First-principles data

[TASK on r2SCAN+rVV10 geometries] 2H-MoS2 (P63/mmc) with Re on 12.5% of the Mo sites (2.3×10²¹ cm⁻³), bulk layered crystal, periodic array of neutral dopants, at the undoped r2SCAN+rVV10 lattice, no spin-orbit coupling (remark: the same calculation in HSE06 missed its lab check; the sampled k-points may miss some valleys): electron optical effective mass = 0.780 mₑ, ωp (unscreened) = 2.02 eV